SiC3 (space group Cc) / LDA / enthalpy of mixing ΔH_mix with respect to pure Ia-3 silicon and Ia-3 carbon: 77.93 meV atom⁻¹